First-principles data

DFT-LDA gives a neutral Ni antisite on the Pt site in Ni4PtZr (F-43m, #216) (24-atom cell, from the pure elements) (remark: doubtful: it includes the strain energy of another functional's geometry) a defect formation energy of 1.34 eV. r2SCAN meta-GGA gives a neutral N vacancy (site 2 of 5) in InAl5N5P (Cm) (36-atom cell, from the pure elements) a defect formation energy of 5.03 eV.